substrate-free HfO2 film 6 cation layers thick, cut parallel to the (010) plane of the antipolar Pbca crystal, hkl in the 10.0 × 5.2 × 5.0 Å cell setting, 2 HF/50 Å² adsorbed on each face
functional: one-shot HSE06 on r2SCAN+rVV10 orbitals and geometries
remark: not checked against measurements; the bare film is only metastable; sensitive to the arrangement of H
change in ionisation energy from the bare film (from the bulk band edge, mean of both faces): -1.44 eV

unsupported 6-cation-layer (100) slab cleaved from ferroelectric o-ZrO2 (Pca21), polar axis along c, 1 NH3 adsorbed on each surface per 26 Å² cell
functional: r2SCAN+rVV10
remark: not checked against measurements; the bare film is only metastable; sensitive to the arrangement of H
change in ionisation energy from the bare film (from the bulk band edge, mean of both faces): -1.09 eV

unsupported 6-cation-layer Hf0.5Zr0.5O2 (001) slab cleaved from the tetragonal P42/nmc phase, indexing cell: 3.6 × 3.6 × 5.2 Å, cation order: alternating Hf/Zr planes, H2O coverage: 4 per 26 Å² cell on each face
functional: one-shot HSE06 on r2SCAN+rVV10 orbitals and geometries
remark: not checked against measurements; the bare film is only metastable; it may have no barrier to the lower form; some molecules are loosely bound and turn easily; sensitive to the arrangement of H; only metastable
change in ionisation energy from the bare film (from the bulk band edge, mean of both faces): -0.67 eV